First-principles data

## InSeBr (space group P63mc)
rev-vdW-DF2 results
V/N: 28.6 A^3/atom

## ordered HfVSi0.5Ge0.5 (space group I4mm, tetragonal)
r2SCAN results
V/N: 16.1 A^3/atom